Simulation summary

rhombohedral ordered Ge<sub>0.6</sub>Si<sub>0.4</sub> [R3m], -2.4% isotropic strain within the (0001) plane / PBE (remark: doubtful: the gap is so narrow that the bands may be inverted) / electron effective mass 0.28 electron masses
rhombohedral Li<sub>2</sub>Na<sub>2</sub>OS [R3m] / PBEsol / electron effective mass 0.38 electron masses